Computed values

Formula & System & Functional & Remark & Cumulative average reaction energy up to this coverage, starting from zero [eV] \\
\hline
bare 2×2-reconstructed Si(111) containing adatoms and rest atoms, following iodine adsorption to 10.4 × 10¹⁴ cm⁻² & reaction HI(g) → I(surface) + 1/2 H2(g), 1.53 nm² surface cell & r2SCAN+rVV10 & this method missed its lab check on metals; a rebuilt layer, which a real surface needn't reach & -1.23 \\